Simulation summary

Ti₅La₄Te₃O₂₄ in #1, neutral missing oxygen atom (site 22 of 24), 36-atom cell; B3LYP; calculated largest E_g near the Fermi energy 3.719 eV; calculated E_gap (HOMO-LUMO) 3.719 eV